{"compound": "CdI2-type VCl2", "method": "HSEsol", "remark": "not the ground state", "largest single-site spin moment (m_max) [μ_B]": 2.523}